tetragonal As2BaIrNi(100) slab (I-4m2), 10.0 Å film
functional: DFT (r2SCAN)
WF: 3.5 eV

tetragonal MoTa3W2(110) slab (P4/mmm), 9.1 Å film
functional: vdW-DF-cx
WF: 4.5 eV

MoNiP (Pnma), (001) surface, 10.4 Å film
functional: DFT (r2SCAN)
WF: 4.1 eV

orthorhombic BRh2(010) slab (Pnma), 5.7 Å film
functional: DFT (PBEsol)
WF: 5.1 eV

orthorhombic ScTi3(001) slab (Pmmn), 10.4 Å film
functional: GAM
WF: 3.3 eV

Ti3FeRh2 (P4/mmm), (110) surface, 4.1 Å film
functional: DFT-LDA
WF: 4.5 eV

cubic IrMn3(111) slab (Pm-3m), 6.2 Å film
functional: DFT (r2SCAN)
remark: doubtful
WF: 4.1 eV

AsPdY, (100) slab, about 14 Å thick (on the ordered crystal's own axes), with Tb for the outermost Y
functional: DFT (PBEsol)
WF: 2.4 eV